First-principles data

compound  case  method  remark  d(C-Li) in the product for the intended bond [angstrom]
LiF(100) facet  ligand transfer F* + In(CH3)3 → CH3* + InF(CH3)2, which hands CH3 to a top Li atom (originally bonded to 5 F), lateral cell area of 1.18 nm²  r2SCAN+rVV10  the ligand ends on another atom  4.58